Computed values

formula & symmetry & theory & formation energy [eV/atom] \\
\hline
K3AuS2 & R-3c & r2SCAN+rVV10 & -1.11 \\
GaInCa4 & C2/c & DFT-r2SCAN & -0.39 \\
Re2O4Cl5 & P1 & r2SCAN+rVV10 & -1.25 \\
Rb2CsAsS4 & I-42m & r2SCAN+rVV10 & -0.99 \\